Computed values

| formula | symmetry | theory | result |
|---|---|---|---|
| InNiPdTi | F4̄3m | DFT (r2SCAN) | imaginary part of the interband dielectric function at 0.5 eV 42; imaginary part of the interband dielectric function at 0.75 eV 48; imaginary part of the interband dielectric function at 1 eV 27; imaginary part of the interband dielectric function at 1.25 eV 16; imaginary part of the interband dielectric function at 1.5 eV 15; imaginary part of the interband dielectric function at 2 eV 20 |
| C22H24S2 | P-1 | r²SCAN+rVV10 | electron effective mass m* 8.70 m₀ |